Simulation summary

[PBEsol] AgCd7 (P-6m2, hexagonal): modulus of rigidity = 26 GPa, Young modulus = 69 GPa
[r2SCAN] TiPd5Si (P4/mmm, tetragonal): modulus of rigidity = 77 GPa, Young modulus = 203 GPa
[r²SCAN+U+rVV10] Ni2GeO4 (Fd-3m): modulus of rigidity = 92 GPa, Young modulus = 240 GPa
[r²SCAN+U] FeVSbO6 (P42nm, tetragonal): modulus of rigidity = 114 GPa, Young modulus = 293 GPa
[r2SCAN] Cu4(SO4)Te (P213): modulus of rigidity = 20 GPa, Young modulus = 54 GPa
[r²SCAN+rVV10] ZnAlAsS (R3m, rhombohedral): modulus of rigidity = 40 GPa, Young modulus = 102 GPa
[r2SCAN] LaHfN2 (R-3m, rhombohedral): modulus of rigidity = 125 GPa, Young modulus = 309 GPa
[r²SCAN+rVV10] Nb2W3 (I4/mmm, tetragonal): modulus of rigidity = 103 GPa, Young modulus = 272 GPa
[r²SCAN+rVV10] NaInSi2O6 clinopyroxene: modulus of rigidity = 57 GPa, Young modulus = 147 GPa
[r2SCAN] YVFe11 (Imm2, orthorhombic): modulus of rigidity = 79 GPa, Young modulus = 199 GPa
[r2SCAN] KBa4Sb3O (I4/mcm, tetragonal): modulus of rigidity = 18 GPa, Young modulus = 45 GPa
[r2SCAN] FeCoNi3 (Cmcm): modulus of rigidity = 98 GPa, Young modulus = 254 GPa
[r²SCAN+U] Ti6VO12 (P1, triclinic): modulus of rigidity = 85 GPa, Young modulus = 224 GPa
[r2SCAN] MgCd3S4 (I-42m, tetragonal): modulus of rigidity = 18 GPa, Young modulus = 49 GPa
[r2SCAN] Re4As6Se3 (R3m): modulus of rigidity = 71 GPa, Young modulus = 175 GPa
[r2SCAN] RbAlF4 (Pmmn, orthorhombic): modulus of rigidity = 35 GPa, Young modulus = 85 GPa